Relaxed structures from a DFT study of an ordered monolayer of the aminosilane C14H16F17NSi (O-H* + R-SiMe2(NMe2) → O-SiMe2R* + HNMe2, R = 1H,1H,2H,2H-perfluorodecyl) on hydroxylated rutile SnO2(110), with 4.7 terminal OH and 4.7 bridging OH per nm²

They can include metastable forms, forms that only their symmetry keeps from distorting, and reference structures, such as a clean host or a free molecule. Many lattices were held, and may come from another functional. Learned potentials proposed many of the starting structures, and made any amorphous part.

A slab (24 C, 34 F, 30 H, 54 O, 2 Si and 24 Sn atoms), relaxed in rev-vdW-DF2 with the first 45 atoms held:
168
Lattice="7.8635 5.4987 0 -3.8451 5.4987 0 0 0 54" pbc="T T F"
H -3.019 5.641 1
H -0.397 7.474 1
H 2.224 9.307 1
O -0.925 6.793 1.441
O 1.696 8.625 1.441
O 4.318 10.458 1.441
H 0.099 5.422 1.69
H 2.72 7.255 1.69
H 5.341 9.088 1.69
O 0.629 4.676 2.104
O 3.25 6.509 2.104
O 5.871 8.342 2.104
O 0.581 1.953 3.237
O 3.203 3.786 3.237
O 5.824 5.619 3.237
Sn -1.187 7.276 3.388
Sn 1.434 9.109 3.388
Sn 4.056 10.941 3.388
Sn -0.587 3.626 3.462
Sn 2.034 5.459 3.462
Sn 4.655 7.292 3.462
O -1.748 5.299 3.633
O 0.873 7.132 3.633
O 3.495 8.965 3.633
O 0.795 4.442 4.742
O 3.417 6.274 4.742
O 6.038 8.107 4.742
O -0.051 0.072 5.446
O 2.571 1.905 5.446
O 5.192 3.737 5.446
O -1.353 4.724 6.709
Sn -2.531 6.41 6.744
O 1.268 6.557 6.709
Sn 0.09 8.243 6.744
O 3.89 8.39 6.709
Sn 2.711 10.076 6.744
Sn -1.915 2.737 6.799
Sn 0.706 4.57 6.799
Sn 3.328 6.403 6.799
O 0.138 2.592 6.854
O 2.76 4.425 6.854
O 5.381 6.258 6.854
O -3.81 5.448 8.051
O -1.189 7.281 8.051
O 1.433 9.114 8.051
O -1.966 2.82 8.87
O 0.651 4.657 8.873
O 3.263 6.481 8.872
Sn -0.014 0.029 10.122
Sn 2.61 1.855 10.14
O 0.559 2.009 10.059
Sn 5.224 3.686 10.137
O 3.174 3.831 10.061
O 5.791 5.663 10.076
Sn -0.613 3.692 10.201
O -1.801 5.372 10.233
Sn 1.989 5.505 10.207
Sn 4.615 7.349 10.184
O 3.436 9.037 10.239
O 0.822 7.202 10.252
O -1.866 2.688 11.491
O 3.368 6.325 11.501
O 0.736 4.529 11.552
O -0.092 0.18 12.198
O 2.526 2.002 12.234
O 5.112 3.816 12.251
O 3.804 8.456 13.226
O -1.401 4.81 13.361
O 1.215 6.645 13.435
Sn 1.269 0.997 13.516
Sn 6.533 4.642 13.496
Sn 5.874 8.331 13.549
Sn 3.898 2.823 13.577
Sn 3.288 6.472 13.563
Sn 0.628 4.663 13.69
O 5.375 6.326 13.653
O 0.082 2.659 13.836
O 2.685 4.461 13.775
O -3.765 5.402 14.868
O -1.176 7.263 14.922
O 5.319 3.723 14.986
H 4.633 10.082 15.241
H -0.627 6.481 15.317
O 5.378 8.731 15.489
O 3.307 6.682 15.556
O 0.293 5.202 15.671
H 4.668 8.086 15.744
H 2.397 6.506 15.875
H 5.817 6.517 16.102
H 2.86 4.41 16.598
Si 5.292 4.135 16.68
H -0.424 2.454 16.934
C 5.856 5.882 16.986
H 3.263 2.763 17.125
C 3.548 3.818 17.216
H -2.273 6.061 17.161
H 1.266 2.72 17.329
Si -0.09 4.808 17.275
H 6.899 5.856 17.334
H -2.514 4.319 17.452
H 2.716 7.582 17.495
H 3.684 9.043 17.486
C 0.246 2.994 17.625
C -1.88 5.178 17.689
C 2.684 8.648 17.726
H 5.227 6.342 17.766
H 0.683 6.997 18.036
H 3.417 4.112 18.27
H 1.961 5.793 18.358
C 0.88 5.968 18.36
H -1.952 5.376 18.769
H -0.298 1.411 19.007
C -0.058 2.484 19.05
C 2.431 8.816 19.238
H 0.524 5.885 19.397
F 2.269 2.152 19.541
H -0.94 2.974 19.494
F 3.683 6.788 19.541
H 1.444 8.423 19.523
H 2.471 9.871 19.565
F 4.704 8.715 19.939
C 3.483 8.069 20.043
C 1.066 2.619 20.057
F 1.292 3.932 20.417
F 0.287 0.591 21.052
C 0.802 1.823 21.378
C 3.174 7.897 21.564
F -1.028 6.091 21.694
F 1.845 7.604 21.715
F 5.268 6.742 21.759
F 3.403 5.559 21.982
F -0.134 2.506 22.105
F 3.426 9.089 22.185
C 2.058 1.575 22.276
F 2.797 2.719 22.342
C 3.999 6.757 22.266
F -3.2 5.762 23.697
C -2.144 6.625 23.74
F 5.487 4.971 23.849
C 4.097 6.915 23.823
F -0.822 4.652 23.971
F 5.032 7.871 24.104
F 0.191 6.619 24.218
F 2.886 7.323 24.298
F 1.342 2.231 24.458
C -0.952 5.917 24.472
F 3.406 4.766 24.6
C 4.497 5.586 24.559
C -1.138 5.815 26.025
C 5.011 5.814 26.026
F 6.302 6.252 25.969
F 1.039 4.82 26.111
F 1.522 8.947 26.169
F -2.432 5.475 26.297
F -0.718 3.507 26.468
F 4.245 6.775 26.623
F -0.88 7.035 26.58
C -0.198 4.748 26.685
C 4.955 4.52 26.909
F 3.669 4.317 27.311
F 3.311 10.002 27.878
C 5.847 4.572 28.192
C -0.009 4.918 28.226
F 0.735 6.008 28.509
F 0.629 3.827 28.708
F -1.21 5.029 28.839
F 5.616 5.713 28.882
F 1.694 9.015 28.979

A slab (24 C, 34 F, 30 H, 54 O, 2 Si and 24 Sn atoms), relaxed in rev-vdW-DF2 with the first 45 atoms held:
168
Lattice="7.8635 5.4987 0 -3.8451 5.4987 0 0 0 54" pbc="T T F"
H -3.019 5.641 1
H -0.397 7.474 1
H 2.224 9.307 1
O -0.925 6.793 1.441
O 1.696 8.625 1.441
O 4.318 10.458 1.441
H 0.099 5.422 1.69
H 2.72 7.255 1.69
H 5.341 9.088 1.69
O 0.629 4.676 2.104
O 3.25 6.509 2.104
O 5.871 8.342 2.104
O 0.581 1.953 3.237
O 3.203 3.786 3.237
O 5.824 5.619 3.237
Sn -1.187 7.276 3.388
Sn 1.434 9.109 3.388
Sn 4.056 10.941 3.388
Sn -0.587 3.626 3.462
Sn 2.034 5.459 3.462
Sn 4.655 7.292 3.462
O -1.748 5.299 3.633
O 0.873 7.132 3.633
O 3.495 8.965 3.633
O 0.795 4.442 4.742
O 3.417 6.274 4.742
O 6.038 8.107 4.742
O -0.051 0.072 5.446
O 2.571 1.905 5.446
O 5.192 3.737 5.446
O -1.353 4.724 6.709
Sn -2.531 6.41 6.744
O 1.268 6.557 6.709
Sn 0.09 8.243 6.744
O 3.89 8.39 6.709
Sn 2.711 10.076 6.744
Sn -1.915 2.737 6.799
Sn 0.706 4.57 6.799
Sn 3.328 6.403 6.799
O 0.138 2.592 6.854
O 2.76 4.425 6.854
O 5.381 6.258 6.854
O -3.81 5.448 8.051
O -1.189 7.281 8.051
O 1.433 9.114 8.051
O -1.97 2.822 8.87
O 0.649 4.657 8.872
O 3.265 6.485 8.872
Sn -0.018 0.027 10.126
Sn 2.607 1.859 10.134
O 0.552 2.006 10.06
Sn 5.224 3.69 10.141
O 3.176 3.837 10.062
O 5.791 5.666 10.067
Sn -0.621 3.69 10.198
O -1.806 5.372 10.239
Sn 1.991 5.512 10.202
O 0.822 7.206 10.247
Sn 4.616 7.351 10.186
O 3.435 9.037 10.243
O -1.877 2.689 11.503
O 0.734 4.526 11.53
O 3.375 6.332 11.504
O -0.115 0.171 12.21
O 2.52 2.007 12.215
O 5.127 3.835 12.261
O 3.807 8.466 13.297
O -1.407 4.811 13.353
O 1.205 6.647 13.351
Sn 1.264 0.997 13.49
Sn 6.523 4.652 13.543
Sn 3.903 2.822 13.561
Sn 0.631 4.668 13.643
Sn 3.278 6.474 13.567
Sn 5.875 8.337 13.573
O 2.684 4.45 13.737
O 5.365 6.341 13.728
O 0.087 2.665 13.807
O -3.764 5.435 14.901
O -1.174 7.236 14.876
O 5.296 3.759 15.014
H -3.219 4.632 15.276
H -0.622 6.465 15.287
O 3.095 6.631 15.539
O 5.475 8.798 15.531
O 0.358 5.24 15.628
H 2.207 6.275 15.769
H 4.838 8.134 15.88
H 6.083 6.234 16.507
H 1.221 2.397 16.574
H 2.948 3.402 16.72
H -0.54 2.329 16.759
Si 5.352 3.933 16.76
H 0.075 7.455 17.049
H 4.445 6.229 17.128
C 0.379 2.757 17.177
Si 0.24 4.615 17.202
H -1.974 5.751 17.193
C 3.816 3.026 17.27
C 5.425 5.759 17.257
H 3.22 7.692 17.383
H 3.906 9.344 17.423
C 3.009 8.736 17.617
H 2.569 5.39 17.701
C -1.449 5.118 17.929
H -2.06 4.203 18.008
H 0.513 2.399 18.211
C 1.61 5.381 18.233
H 3.624 3.142 18.344
H 1.401 6.415 18.545
C 6.021 6.098 18.641
H 6.226 7.179 18.704
H 2.804 8.802 18.7
H 6.985 5.588 18.806
H 1.756 4.794 19.154
C -1.461 5.86 19.275
H -0.667 6.62 19.334
H -2.414 6.393 19.428
F 4.609 4.507 19.747
C 5.123 5.794 19.821
F 4.039 6.653 19.837
F -0.247 4.065 20.295
C -1.31 4.939 20.467
F -2.436 4.151 20.619
C 5.844 5.896 21.201
F 6.639 7.01 21.195
F 6.655 4.797 21.325
F 0.176 6.301 21.703
C -1.073 5.732 21.789
F -2.003 6.74 21.843
F 3.859 5.09 22.256
C 4.889 5.969 22.442
F 4.381 7.235 22.525
F -0.528 3.723 22.964
C -1.165 4.92 23.123
F -2.483 4.684 23.391
F 5.813 4.275 23.845
C 5.596 5.624 23.798
F 6.796 6.272 23.842
F 0.838 5.5 24.274
C -0.515 5.668 24.344
F -0.803 7.001 24.258
F 3.446 5.746 24.84
C 4.76 6.04 25.06
F 4.885 7.386 25.244
F -1.071 3.785 25.699
C -1.011 5.147 25.736
F -2.263 5.644 25.959
F 4.722 4.032 26.339
C 5.212 5.306 26.37
F 6.576 5.252 26.406
F 0.395 6.825 26.722
C -0.078 5.562 26.932
F 0.981 4.7 26.974
F 3.441 6.467 27.503
C 4.714 6.004 27.683
F 5.532 7.059 27.958
C -0.806 5.539 28.318
F -1.591 4.424 28.398
F -1.593 6.648 28.419
F 3.722 4.143 28.839
C 4.703 5.065 28.933
F 5.894 4.434 29.059
F 1.079 6.508 29.447
C 0.153 5.525 29.552
F 0.782 4.337 29.665
F 4.486 5.81 30.04
F -0.576 5.734 30.672

A slab (24 C, 34 F, 30 H, 54 O, 2 Si and 24 Sn atoms), relaxed in rev-vdW-DF2 with the first 45 atoms held:
168
Lattice="7.8635 5.4987 0 -3.8451 5.4987 0 0 0 54" pbc="T T F"
H -3.019 5.641 1
H -0.397 7.474 1
H 2.224 9.307 1
O -0.925 6.793 1.441
O 1.696 8.625 1.441
O 4.318 10.458 1.441
H 0.099 5.422 1.69
H 2.72 7.255 1.69
H 5.341 9.088 1.69
O 0.629 4.676 2.104
O 3.25 6.509 2.104
O 5.871 8.342 2.104
O 0.581 1.953 3.237
O 3.203 3.786 3.237
O 5.824 5.619 3.237
Sn -1.187 7.276 3.388
Sn 1.434 9.109 3.388
Sn 4.056 10.941 3.388
Sn -0.587 3.626 3.462
Sn 2.034 5.459 3.462
Sn 4.655 7.292 3.462
O -1.748 5.299 3.633
O 0.873 7.132 3.633
O 3.495 8.965 3.633
O 0.795 4.442 4.742
O 3.417 6.274 4.742
O 6.038 8.107 4.742
O -0.051 0.072 5.446
O 2.571 1.905 5.446
O 5.192 3.737 5.446
O -1.353 4.724 6.709
Sn -2.531 6.41 6.744
O 1.268 6.557 6.709
Sn 0.09 8.243 6.744
O 3.89 8.39 6.709
Sn 2.711 10.076 6.744
Sn -1.915 2.737 6.799
Sn 0.706 4.57 6.799
Sn 3.328 6.403 6.799
O 0.138 2.592 6.854
O 2.76 4.425 6.854
O 5.381 6.258 6.854
O -3.81 5.448 8.051
O -1.189 7.281 8.051
O 1.433 9.114 8.051
O -1.963 2.827 8.875
O 0.642 4.65 8.873
O 3.269 6.485 8.867
Sn -0.011 0.023 10.14
Sn 2.601 1.855 10.139
O 0.55 1.999 10.06
Sn 5.222 3.692 10.122
O 3.167 3.833 10.055
O 5.802 5.671 10.075
Sn -0.614 3.687 10.218
O -1.803 5.368 10.247
Sn 1.984 5.51 10.19
O 0.814 7.204 10.241
Sn 4.624 7.356 10.182
O 3.439 9.039 10.237
O -1.868 2.683 11.518
O 0.75 4.519 11.542
O 3.365 6.341 11.477
O 2.48 1.994 12.23
O 5.111 3.832 12.201
O -0.092 0.168 12.257
O 1.205 6.631 13.333
O 3.822 8.491 13.256
O -1.391 4.827 13.378
Sn 3.879 2.812 13.489
Sn 6.498 4.645 13.513
Sn 3.267 6.509 13.523
Sn 1.258 0.969 13.586
Sn -1.973 2.835 13.594
Sn 0.651 4.663 13.674
O 5.316 6.304 13.685
O 0.125 2.666 13.792
O 2.727 4.5 13.807
O -1.143 7.267 14.911
O 1.435 9.086 14.892
O 7.774 5.474 14.992
H -0.603 6.509 15.335
H 1.996 8.312 15.267
O -2.198 3.149 15.535
O 3.089 7.122 15.473
O 0.356 5.152 15.665
H 4.883 8.103 15.779
H 2.885 6.395 16.094
H 3.42 4.714 16.261
H 5.204 5.956 16.57
Si 7.623 5.446 16.728
H 1.416 1.813 17.005
H -1.704 5.675 17.021
H 2.788 3.318 17.064
C 2.807 4.418 17.122
H 3.294 8.474 17.109
Si 1.025 5.048 17.194
C 6.031 6.259 17.227
H 6.118 7.348 17.181
C -2.556 6.283 17.358
H 1.358 7.568 17.411
C 3.808 9.286 17.635
H 4.869 9.001 17.69
H -0.218 2.987 17.976
H 3.354 4.696 18.039
C 0.9 6.751 17.987
H -0.161 7.001 18.137
H 5.771 5.976 18.257
C 0.157 3.908 18.446
H -2.57 6.272 18.46
H -0.719 4.429 18.869
H 1.37 6.729 18.982
H 2.155 9.261 19.09
C 3.248 9.391 19.069
H 2.009 2.995 19.175
F 3.749 7.064 19.366
C 1.157 3.573 19.569
H 3.473 10.356 19.556
C 3.893 8.33 19.934
H 1.581 4.489 20.015
F 5.248 8.581 20.012
F -0.129 1.675 20.273
C 0.589 2.773 20.725
F -1.516 6.676 21.021
F 1.984 8.148 21.345
C 3.355 8.217 21.389
F -0.275 3.537 21.478
C 1.714 2.228 21.668
F 2.645 3.216 21.841
F 3.095 5.884 21.823
F 5.164 6.687 21.768
F 3.701 9.357 22.059
C 3.885 6.952 22.163
F 0.122 0.998 22.95
C 1.254 1.747 23.083
F -1.527 5.122 23.327
F -0.272 6.935 23.605
C 3.876 7.094 23.718
F 0.967 2.849 23.839
F 5.077 5.018 23.796
C -1.504 6.389 23.833
F 2.662 7.587 24.101
F 4.851 7.982 24.068
F 2.972 5.022 24.502
C 4.135 5.737 24.475
C -1.732 6.309 25.382
F 0.786 0.583 25.611
F 0.362 5.169 25.571
F -1.493 3.975 25.818
F 2.464 2.006 25.94
C 4.638 5.939 25.946
F 5.939 6.351 25.907
F 4.932 3.561 26.073
C -0.904 5.177 26.083
F 3.883 6.913 26.539
C 4.553 4.641 26.82
F 3.264 4.47 27.227
C -0.8 5.348 27.638
F 0.606 3.41 27.806
F 2.919 10.059 27.772
F 0.167 6.267 27.918
C 5.457 4.664 28.097
F -1.994 5.797 28.131
F -1.498 3.181 28.412
C -0.445 4.026 28.394
F 5.262 5.808 28.792
F 5.128 3.614 28.883
F -0.115 4.325 29.671

A slab (12 C, 17 F, 17 H, 36 O, 1 Si and 16 Sn atoms), relaxed in rev-vdW-DF2 with the first 30 atoms held:
99
Lattice="5.2423 3.6658 0 -3.8451 5.4987 0 0 0 54" pbc="T T F"
H -3.019 5.641 1
H -0.397 7.474 1
O -0.925 6.793 1.441
O 1.696 8.625 1.441
H 0.099 5.422 1.69
H 2.72 7.255 1.69
O 0.629 4.676 2.104
O 3.25 6.509 2.104
O 0.581 1.953 3.237
O 3.203 3.786 3.237
Sn -1.187 7.276 3.388
Sn 1.435 9.109 3.388
Sn -0.587 3.626 3.462
Sn 2.034 5.459 3.462
O -1.748 5.299 3.633
O 0.874 7.132 3.633
O 0.795 4.442 4.742
O 3.417 6.274 4.742
O -0.051 0.072 5.446
O 2.571 1.905 5.446
O -1.353 4.724 6.709
Sn -2.531 6.41 6.744
O 1.268 6.557 6.709
Sn 0.09 8.243 6.744
Sn -1.915 2.737 6.799
Sn 0.706 4.57 6.799
O 0.138 2.592 6.854
O 2.76 4.425 6.854
O -3.81 5.448 8.051
O -1.189 7.281 8.051
O 0.646 4.663 8.873
O 3.262 6.492 8.876
O 0.548 2.005 10.039
Sn -0.018 0.029 10.126
Sn 2.598 1.863 10.132
O 3.17 3.84 10.059
Sn -0.624 3.687 10.195
Sn 1.99 5.52 10.21
O 0.811 7.209 10.248
O -1.804 5.375 10.252
O -1.867 2.684 11.52
O 0.746 4.498 11.524
O -0.114 0.19 12.21
O 2.473 2.029 12.222
O 1.187 6.631 13.254
O -1.4 4.821 13.37
Sn 1.259 0.993 13.536
Sn 3.892 2.821 13.501
Sn 0.647 4.664 13.625
Sn 3.249 6.511 13.593
O 0.083 2.668 13.811
O 2.72 4.494 13.788
O -1.146 7.262 14.901
O 1.435 9.099 14.889
H -0.601 6.51 15.323
H 1.982 8.298 15.286
O 2.79 6.998 15.534
O 0.46 5.204 15.61
H 2.097 6.351 15.816
H -0.581 2.261 16.504
H 1.201 2.17 16.629
C 0.292 2.606 17.069
Si 0.426 4.461 17.131
H 2.88 4.501 17.244
H -1.937 5.077 17.666
C 2.097 4.809 17.962
H 0.198 2.22 18.094
C -0.945 5.288 18.096
H -0.802 6.382 18.125
H 2.245 5.887 18.151
F 4.561 3.548 18.749
H 2.021 2.958 19.149
H -0.95 4.928 19.139
C 2.285 4.02 19.272
C 3.724 4.071 19.732
F -1.134 1.717 19.951
H 1.655 4.422 20.085
F 2.21 7.538 20.61
F -2.835 6.071 20.875
F -0.325 7.517 20.924
C 4.054 3.277 21.029
C 1.751 8.622 21.311
F 3.451 3.904 22.087
F -0.827 4.816 22.114
F -1.641 2.885 22.849
C -3.125 4.753 22.817
C -1.654 4.235 23.036
F 1.255 7.512 23.363
F 0.574 0.45 23.458
F 0.972 3.546 23.745
C -1.089 4.55 24.464
F -0.743 5.87 24.516
C 0.162 3.681 24.839
F -0.267 2.448 25.229
F -2.067 4.315 25.387
F 1.709 5.363 25.589
C 1.035 4.266 25.995
F 1.931 3.331 26.383
F 0.258 4.59 27.054

A slab (12 C, 17 F, 17 H, 36 O, 1 Si and 16 Sn atoms), relaxed in rev-vdW-DF2 with the first 30 atoms held:
99
Lattice="-6.4663 3.6658 0 -5.2423 -3.6658 0 0 0 54" pbc="T T F"
H -10.882 0.142 1
H -8.261 1.975 1
O -8.788 1.294 1.441
O -6.167 3.127 1.441
H -7.765 -0.077 1.69
H -5.144 1.756 1.69
O -7.235 -0.822 2.104
O -4.614 1.011 2.104
O -4.661 -1.713 3.237
O -2.04 0.12 3.237
Sn -9.05 1.777 3.388
Sn -6.429 3.61 3.388
Sn -5.829 -0.04 3.462
Sn -3.208 1.793 3.462
O -9.611 -0.2 3.633
O -6.99 1.633 3.633
O -7.068 -1.057 4.742
O -4.447 0.776 4.742
O -5.293 -3.594 5.446
O -2.672 -1.761 5.446
O -9.216 -0.775 6.709
Sn -10.395 0.911 6.744
O -6.595 1.058 6.709
Sn -7.773 2.744 6.744
Sn -7.157 -0.928 6.799
Sn -4.536 0.904 6.799
O -5.104 -1.074 6.854
O -2.483 0.759 6.854
O -9.052 1.782 8.051
O -6.431 3.615 8.051
O -7.221 -0.835 8.873
O -4.601 0.997 8.876
O -4.695 -1.655 10.045
O -2.073 0.176 10.045
Sn -5.263 -3.633 10.127
Sn -2.643 -1.8 10.129
Sn -8.488 -1.807 10.198
Sn -5.875 0.023 10.204
O -7.052 1.712 10.248
O -9.67 -0.12 10.254
O -7.113 -0.996 11.527
O -4.492 0.849 11.516
O -5.369 -3.473 12.212
O -2.766 -1.625 12.218
O -9.267 -0.677 13.339
O -6.678 1.138 13.276
Sn -3.981 -2.671 13.522
Sn -1.359 -0.839 13.515
Sn -7.226 -0.829 13.633
Sn -4.61 1.01 13.583
O -5.152 -0.999 13.816
O -2.535 0.835 13.807
O -9.039 1.777 14.905
O -6.402 3.589 14.884
H -8.493 1.023 15.324
H -5.849 2.786 15.268
O -4.998 1.514 15.531
O -7.473 -0.285 15.605
H -5.635 0.85 15.884
H -2.966 0.398 16.703
H -1.187 0.539 16.749
Si -7.462 -0.923 17.165
C -2.123 0.878 17.219
H -9.898 -0.5 17.439
H -5.015 -0.612 17.636
H -5.938 0.877 18.019
C -9.01 -0.272 18.051
C -5.961 -0.224 18.053
H -8.94 0.827 18.139
H -2.103 0.532 18.267
H -5.985 -0.512 19.117
H -3.876 1.634 19.329
C -9.138 -0.933 19.43
F -6.303 2.901 19.435
F -3.847 -1.972 20.051
H -8.294 -0.667 20.089
C -10.407 -0.678 20.227
F -6.295 -2.283 20.868
C -10.479 0.686 20.97
F -5.267 1.997 21.189
C -5.337 -2.696 21.763
F -9.433 0.741 21.851
F -4.417 -0.573 22.377
F -0.535 -0.169 22.36
F -6.991 -0.134 22.413
C -5.175 -1.595 22.872
C -6.548 -1.013 23.36
F -7.446 -2.036 23.472
F -4.529 -2.15 23.939
F -7.779 1.677 24.26
C -6.469 -0.264 24.736
F -5.388 0.57 24.715
F -8.856 -0.183 24.833
C -7.747 0.58 25.067
F -6.299 -1.187 25.728
C -7.833 1.089 26.543
F -8.879 1.94 26.643
F -6.702 1.747 26.886
F -8.027 0.068 27.404

A slab (12 C, 17 F, 17 H, 36 O, 1 Si and 16 Sn atoms), relaxed in rev-vdW-DF2 with the first 30 atoms held:
99
Lattice="5.2423 3.6658 0 -3.8451 5.4987 0 0 0 54" pbc="T T F"
H -3.019 5.641 1
H -0.397 7.474 1
O -0.925 6.793 1.441
O 1.696 8.625 1.441
H 0.099 5.422 1.69
H 2.72 7.255 1.69
O 0.629 4.676 2.104
O 3.25 6.509 2.104
O 0.581 1.953 3.237
O 3.203 3.786 3.237
Sn -1.187 7.276 3.388
Sn 1.435 9.109 3.388
Sn -0.587 3.626 3.462
Sn 2.034 5.459 3.462
O -1.748 5.299 3.633
O 0.874 7.132 3.633
O 0.795 4.442 4.742
O 3.417 6.274 4.742
O -0.051 0.072 5.446
O 2.571 1.905 5.446
O -1.353 4.724 6.709
Sn -2.531 6.41 6.744
O 1.268 6.557 6.709
Sn 0.09 8.243 6.744
Sn -1.915 2.737 6.799
Sn 0.706 4.57 6.799
O 0.138 2.592 6.854
O 2.76 4.425 6.854
O -3.81 5.448 8.051
O -1.189 7.281 8.051
O -1.973 2.83 8.877
O 0.643 4.658 8.874
O 3.172 3.84 10.043
Sn -0.02 0.028 10.125
Sn 2.602 1.865 10.131
O 0.548 2.007 10.061
Sn -0.624 3.691 10.208
O -1.805 5.378 10.248
Sn 1.994 5.518 10.194
O 0.815 7.206 10.252
O 0.762 4.51 11.524
O 3.365 6.341 11.52
O 2.491 2.039 12.222
O 5.106 3.842 12.211
O -1.39 4.828 13.257
O 1.201 6.639 13.363
Sn 1.26 0.981 13.502
Sn 3.881 2.826 13.533
Sn -1.983 2.849 13.59
Sn 0.643 4.663 13.623
O 0.093 2.658 13.794
O 2.711 4.504 13.813
O -3.793 5.44 14.891
O -1.181 7.237 14.9
H -3.228 4.651 15.283
H -0.659 6.464 15.318
O -2.286 3.438 15.534
O 0.199 5.044 15.606
H -1.441 3.863 15.82
H 3.324 4.939 16.512
H 2.725 3.258 16.635
C 2.671 4.264 17.078
Si 0.904 4.85 17.131
H -0.015 2.584 17.327
H 1.191 7.293 17.591
C -0.062 3.465 17.995
H -1.131 3.719 18.111
H 3.069 4.201 18.102
C 0.668 6.451 18.07
H -0.402 6.709 18.158
F 0.335 0.773 18.894
H 1.07 6.347 19.092
H 1.629 3.018 19.336
C 0.528 3.092 19.367
C 0.019 1.745 19.83
F 3.878 5.426 19.953
H 0.272 3.841 20.134
F 1.079 8.246 20.806
F -1.923 6.47 21.025
C 0.589 1.261 21.196
C 5.116 3.669 21.797
F 0.484 2.287 22.098
F 3.896 4.056 22.273
F -2.186 4.042 22.421
C -3.188 4.8 22.962
F 0.253 6.892 23.014
F 2.275 5.462 23.838
F -2.635 5.75 23.768
C 1.127 7.546 23.837
C 1.897 6.471 24.675
F 0.422 8.34 24.695
F -2.225 3.372 25.212
F 1.305 3.51 25.439
F -0.253 5.705 25.422
C 1.037 5.866 25.841
C 1.536 4.476 26.353
F 2.861 4.525 26.625
F 1.056 6.731 26.893
F 0.868 4.162 27.485
